First-principles data

anatase-structured TiO₂, (100) film at -3% biaxial strain, space group Imma, the ideal anatase cell's axes, single domain at 0 K and fixed strain / r2SCAN+rVV10 with PBEsol's Born charges and ε∞ (remark: this method missed its lab check; its symmetry isn't settled) / out-of-plane dielectric constant between fields of ±1 MV/cm: 92.1 / P(1 MV/cm) − P(0) along the film normal: 8.06 μC cm⁻² / out-of-plane energy storage density at 1 MV/cm: 3.91 J/cm³
Te-substituted rutile TiO₂ (1 Te_Ti per 16-f.u. cell), stress-free, space group Fmm2, the ideal rutile cell's axes a ≤ b, single domain at 0 K and fixed strain / r2SCAN+rVV10 with PBEsol's Born charges and ε∞ (remark: this method missed its lab check; functionals disagree on how polar it is; the cell is polar, so this may be a frozen ferroelectric's response; its symmetry isn't settled; undoped rutile TiO2 comes out much too soft) / c-axis large-signal dielectric constant κ for a ±1 MV/cm field swing: 325 / polarization change ΔP along c under an applied field of 1 MV/cm: 28.68 μC cm⁻² / dielectric energy density at an applied field of 1 MV/cm in the c direction: 10.20 J/cm³
perovskite SrTiO3 with 1 La for Sr and 1 Al for Ti in 4 formula units, lowest arrangement found, stress-free, space group P2, pseudocubic axes a ≤ b ≤ c, single domain at 0 K and fixed strain / r2SCAN+rVV10 with PBEsol's Born charges and ε∞ (remark: this method missed its lab check; functionals disagree on whether it's polar; omits the quantum motion that keeps real SrTiO3 non-polar) / effective k value along a over ±1 MV/cm: 124 / field-induced polarization along a at 1 MV/cm: 10.89 μC cm⁻² / Wst (1 MV/cm, E ∥ a): 4.27 J/cm³
perovskite-type CaTiO₃ in which hafnium replaces 5 of the titanium atoms in 8 formula units, single-domain crystal at 0 K modeled by one zero-stress SQS, strain held fixed, space group P1, pseudocubic lattice constants a ≤ b ≤ c / r2SCAN+rVV10 with PBEsol's Born charges and ε∞ (remark: not checked against measurements; the cell is polar, so this may be a frozen ferroelectric's response; r2SCAN+rVV10 overestimates undoped CaTiO3's permittivity) / effective dielectric constant along the b axis over a ±1 MV/cm field range: 41.5 / polarization change ΔP along b under a field of 1 MV/cm applied in the stiffer sense: 3.44 μC cm⁻² / stored energy density at 1 MV/cm along the b axis for the stiffer field polarity: 1.70 J/cm³ / ΔPb from 0 to 1 MV/cm (E ∥ b, softer sense): 3.73 μC cm⁻² / charged energy density for a b-axis field of 1 MV/cm with the dielectrically softer polarity: 1.90 J/cm³
Be/Ta co-substituted anatase TiO₂ with 1 Be and 2 Ta on the Ti sublattice per 8 f.u., most stable of the configurations tested, unstressed P1 structure, axes as in ideal anatase with a ≤ b, single-domain constant-strain values at 0 K / r2SCAN+rVV10 with PBEsol's Born charges and ε∞ (remark: this method missed its lab check; the cell is polar, so this may be a frozen ferroelectric's response) / effective dielectric constant along the b axis over a ±1 MV/cm field range: 48.3 / polarization change ΔP along b under a field of 1 MV/cm applied in the stiffer sense: 4.04 μC cm⁻² / stored energy density at 1 MV/cm along the b axis for the stiffer field polarity: 1.99 J/cm³ / ΔPb from 0 to 1 MV/cm (E ∥ b, softer sense): 4.33 μC cm⁻² / charged energy density for a b-axis field of 1 MV/cm with the dielectrically softer polarity: 2.18 J/cm³
perovskite-type SrTiO₃ in which barium replaces 3 of the strontium atoms in 4 formula units, lowest arrangement found, (001) film clamped to the lattice of SrVO3, space group P4mm, pseudocubic axes a ≤ b, single domain at 0 K and fixed strain / r2SCAN+rVV10 with PBEsol's Born charges and ε∞ (remark: this method missed its lab check; functionals give different forms of the perovskite cell; for one orientation of the dopants; the cell is polar, so this may be a frozen ferroelectric's response; omits the quantum motion that keeps real SrTiO3 non-polar) / out-of-plane dielectric constant between fields of ±1 MV/cm: 18.3 / through-thickness polarization induced by a 1 MV/cm field (polarity with the weaker response): 1.52 μC cm⁻² / stored energy density at an out-of-plane field of 1 MV/cm in the stiffer direction: 0.75 J/cm³
rutile-type TiO₂, fully strained epitaxial (100) film on WO₂, C2 phase, ideal rutile axes, monodomain, T = 0 K, fixed strain / GGA-PBEsol (remark: the same calculation in r2SCAN+rVV10 missed its lab check; undoped rutile TiO2 comes out much too soft) / out-of-plane dielectric constant between fields of ±1 MV/cm: 62.8 / P(1 MV/cm) − P(0) along the film normal: 5.47 μC cm⁻² / out-of-plane energy storage density at 1 MV/cm: 2.75 J/cm³
perovskite-phase CaTiO₃ with 2 aluminum substituted for titanium and 1 oxygen vacancy for every 8 formula units, lowest-energy config. found, stress = 0, SG P1, pseudocubic a ≤ b ≤ c, single domain, 0 K, const. strain / LDA (remark: the same calculation in r2SCAN+rVV10 missed its lab check; the cell is polar, so this may be a frozen ferroelectric's response; r2SCAN+rVV10 overestimates undoped CaTiO3's permittivity) / c-axis large-signal dielectric constant κ for a ±1 MV/cm field swing: 115 / polarization change ΔP from 0 to 1 MV/cm along the stiffer of the ±c directions: 9.12 μC cm⁻² / energy storage density at 1 MV/cm in the stiffer direction along the c axis: 4.05 J/cm³ / electric polarisation induced by a 1 MV/cm field in the more polarisable sense of the c axis: 11.12 μC cm⁻² / ESD at 1 MV/cm (along c, softer polarity): 4.96 J/cm³
perovskite-type SrTiO₃ in which barium replaces 4 of the strontium atoms in 8 formula units, one quasi-random cell, (001) film clamped to the lattice of SrMoO3, space group Cc, pseudocubic axes a ≤ b, single domain at 0 K and fixed strain / GGA-PBEsol (remark: the same calculation in r2SCAN+rVV10 missed its lab check; for one orientation of the dopants; seems to include a switch that may be irreversible; the cell is polar, so this may be a frozen ferroelectric's response; omits the quantum motion that keeps real SrTiO3 non-polar) / out-of-plane dielectric constant between fields of ±1 MV/cm: 248 / through-thickness polarization induced by a 1 MV/cm field (polarity with the weaker response): 9.54 μC cm⁻² / stored energy density at an out-of-plane field of 1 MV/cm in the stiffer direction: 3.92 J/cm³
perovskite SrTiO3, (110) film at +2% biaxial strain, space group Cc, pseudocubic axes a ≤ b, single domain at 0 K and fixed strain / GGA-PBEsol (remark: the same calculation in r2SCAN+rVV10 missed its lab check; seems to include a switch that may be irreversible; the cell is polar, so this may be a frozen ferroelectric's response; omits the quantum motion that keeps real SrTiO3 non-polar) / out-of-plane dielectric constant between fields of ±1 MV/cm: 282 / P(1 MV/cm) − P(0) along the film normal: 24.88 μC cm⁻² / out-of-plane energy storage density at 1 MV/cm: 6.83 J/cm³
anatase-phase TiO₂ with 1 In substituted for Ti and 1 H inserted interstitially in a cell of 8 formula units, single-domain Cm phase, lowest-energy configuration sampled, clamped at its stress-free lattice, 0 K, parent anatase axes ordered a ≤ b / LDA (remark: the same calculation in r2SCAN+rVV10 missed its lab check) / effective k value along a over ±1 MV/cm: 59.8 / electric-field-induced polarisation at 1 MV/cm along the stiffer of the ±a directions: 5.15 μC cm⁻² / ESD at 1 MV/cm along a (stiffer bias polarity): 2.52 J/cm³ / a-axis polarisation induced by a field of 1 MV/cm in the more polarisable sense: 5.26 μC cm⁻² / energy-storage density W at E = 1 MV/cm (E ∥ a, softer sense): 2.61 J/cm³
RP-type layered perovskite Sr₅Ti₄O₁₃, (001) film at 0% biaxial strain, space group Ccce, the ideal Ruddlesden-Popper cell's axes a ≤ b, single domain at 0 K and fixed strain / LDA (remark: the same calculation in r2SCAN+rVV10 missed its lab check; functionals disagree on whether it's polar) / out-of-plane dielectric constant between fields of ±1 MV/cm: 44.1 / P(1 MV/cm) − P(0) along the film normal: 3.82 μC cm⁻² / out-of-plane energy storage density at 1 MV/cm: 1.90 J/cm³
SrTiO₃–BaTiO₃ perovskite superlattice with (111) orientation, stress-free R3m phase, 1/3 cation-plane repeat, pseudocubic a ≤ b ≤ c, monodomain, clamped (constant strain) at 0 K / GGA-PBEsol (remark: the same calculation in r2SCAN+rVV10 missed its lab check; the cell is polar, so this may be a frozen ferroelectric's response; omits the quantum motion that keeps real SrTiO3 non-polar) / finite-field dielectric constant along the stacking direction between ±1 MV/cm: 46.9 / polarization induced by 1 MV/cm (normal to the layers, in the stiffer sense): 3.63 μC/cm² / energy density stored at 1 MV/cm (normal to the layers, in the stiffer sense): 1.75 J/cm³ / polarization induced by 1 MV/cm (normal to the layers, in the softer sense): 4.50 μC/cm² / energy density stored at 1 MV/cm (normal to the layers, in the softer sense): 2.34 J/cm³
perovskite SrZrO3, (001) film at +1% biaxial strain, space group Pnma, pseudocubic axes a ≤ b, single domain at 0 K and fixed strain / LDA (remark: not checked against measurements) / out-of-plane dielectric constant between fields of ±1 MV/cm: 32.6 / P(1 MV/cm) − P(0) along the film normal: 2.80 μC cm⁻² / out-of-plane energy storage density at 1 MV/cm: 1.41 J/cm³
anatase-phase TiO₂ with 1 Mg substituted for Ti and 2 H inserted interstitially in a cell of 16 formula units, most stable of the configurations tested, unstressed P1 structure, axes as in ideal anatase with a ≤ b, single-domain constant-strain values at 0 K / LDA (remark: the same calculation in r2SCAN+rVV10 missed its lab check) / effective dielectric constant along the b axis over a ±1 MV/cm field range: 48.8 / polarization change ΔP along b under a field of 1 MV/cm applied in the stiffer sense: 4.22 μC cm⁻² / stored energy density at 1 MV/cm along the b axis for the stiffer field polarity: 2.10 J/cm³ / ΔPb from 0 to 1 MV/cm (E ∥ b, softer sense): 4.24 μC cm⁻² / charged energy density for a b-axis field of 1 MV/cm with the dielectrically softer polarity: 2.12 J/cm³
Ruddlesden-Popper Sr5Ti4O13, (001) film clamped to the lattice of SrRuO3, space group Ccc2, the ideal Ruddlesden-Popper cell's axes a ≤ b, single domain at 0 K and fixed strain / r2SCAN+rVV10 with PBEsol's Born charges and ε∞ (remark: this method missed its lab check; functionals disagree on whether it's polar; the cell is polar, so this may be a frozen ferroelectric's response; its symmetry isn't settled) / out-of-plane dielectric constant between fields of ±1 MV/cm: 45.4 / P(1 MV/cm) − P(0) along the film normal: 3.93 μC cm⁻² / out-of-plane energy storage density at 1 MV/cm: 1.95 J/cm³